{"compound": "Al2NiCo", "space_group": "P4/mmm", "method": "r2SCAN", "magnetic moment [Bohr magnetons per atom]": 0.3}